Calculated properties

Compound & Symmetry & Functional & Result \\
\hline
La$_5$GaSe$_8$ & No. 82 & r2SCAN+rVV10 & shear modulus 30.2 GPa; modulus of elasticity 78.1 GPa; Poisson's ratio σ 0.29; mass per unit volume 6.22 g/cm³; bulk modulus 62.9 GPa; universal anisotropy index A^U 0.43 \\
P$_2$N$_7$H$_{12}$Br & No. 2 & r2SCAN+rVV10 & electron effective mass m* 0.48 m0 \\
Ba$_3$Cu$_2$Ag$_4$ & No. 12 & r2SCAN meta-GGA & CIELAB lightness 79; CIELAB a* -1; color parameter b* 7; CIELAB chroma C* 7 \\
CaNi3P2 & C2/m & r2SCAN meta-GGA & maximum ρλ over the transport axes 33.8 ×10⁻¹⁶ Ω m² \\